Simulation summary

a (11-20)-oriented rhombohedral GaAlSb2 surface in #160 (8.6 Å film) was studied in HSE06@PBE, where its electron affinity (EA) equals 3.79 eV.

Within HSE06, a (110)-oriented zinc-blende HfC surface in #216 (3.6 Å film) is found to have an electron affinity (EA) of 2.89 eV.

Within r²SCAN, the (010) surface of Ga3AlP2As2 in Cm (3.9 Å film) is found to have an electron affinity (EA) of 3.67 eV.

Within r²SCAN, a two-dimensional structure of monoclinic W2Se3S in #8 (1 layer) (remark: doubtful) is found to have an electron affinity (EA) of 3.43 eV.

Within SCAN, a (010)-oriented monoclinic Ga3Al2AsSb4 surface in #8 (8.6 Å film) is found to have an electron affinity (EA) of 4.08 eV.

Within GGA-PBE, a (100)-oriented tetragonal BVS4 surface in #82 (10.1 Å film) is found to have an electron affinity (EA) of 5.13 eV.

a (100)-oriented orthorhombic MgGeN2 surface in #33 (13.7 Å film) was studied in PBE0@PBE, where its electron affinity (EA) equals 2.72 eV.

Within GGA-PBE, a (11-20) film of ScInN2 (about 7 Å thick, with Al for the outermost Sc) is found to have an electron affinity (EA) of 4.16 eV.